DFT results

PbCu$_{2}$O$_{2}$ [C2/c], temperature: 300 | r2SCAN+U | lattice thermal conductivity along c at 300 K by the Boltzmann equation in r2SCAN+U: 2.68 W/(m K)